MACE-MPA-0 (machine-learned potential) run on Li3Al2 (R-3m), +1.2% biaxial strain in the (11-20) plane finished: energy relative to the unstrained cell = 1.460 meV/atom, mean in-plane stress, positive in tension = 1.192 GPa
DFT (PBEsol) run on CaZnCl4, atomically thin sheet (remark: without LO-TO splitting) finished: top optical phonon = 302 cm⁻¹